DFT results

- Cs2NdP5O15 (space group Cc): DD-r2SCANH (remark: 4f levels left out) difference between the lowest direct and fundamental band gaps (E_dir − Eg) in DD-r2SCANH 0.06 eV
- BiZrO4 (space group P-1, triclinic): DD-r2SCANH with spin-orbit coupling difference between the lowest direct and fundamental band gaps (E_dir − Eg) in DD-r2SCANH 0.00 eV
- Sr4BiAsO (space group I4mm): DD-r2SCANH with spin-orbit coupling difference between the lowest direct and fundamental band gaps (E_dir − Eg) in DD-r2SCANH 0.04 eV
- huntite-type YGa3(BO3)4 (space group R32): DD-r2SCANH with spin-orbit coupling difference between the lowest direct and fundamental band gaps (E_dir − Eg) in DD-r2SCANH 0.28 eV